DFT results

When SnHgCu2Te4 (I-42m) is measured, a = 6.191, c = 12.263 Å (stannite, 300 K). We ran r²SCAN on stannite SnHgCu2Te4 and found that its a-axis length is 6.293 Å and its lattice parameter c is 12.29 Å.
When a neutral B vacancy in BaAlBO3F2 (space group P63/m) (48-atom cell) is calculated with DFT-LDA, the total spin magnetic moment of the cell is 3 Bohr magnetons and the largest atomic spin magnetic moment is 0.913 Bohr magnetons.
We ran mBEEF on the (110) surface of Ni3Pd (space group P4/mmm) (3.6 Å film) and found that its electronic density of states near the Fermi level (within about 0.2 eV) is 0.766 states/eV per atom, its near-EF spin polarization is -52.69 % and its largest atomic spin magnetic moment is 0.990 Bohr magnetons.
When RuVMoZr3Si3 (space group Pm) is calculated with DFT-LDA (remark: doubtful: it includes the strain energy of another functional's geometry), the mixing energy relative to Zr3MoRu2Si3 and Zr3MoV2Si3 in the Amm2 structure is 19.26 meV atom⁻¹.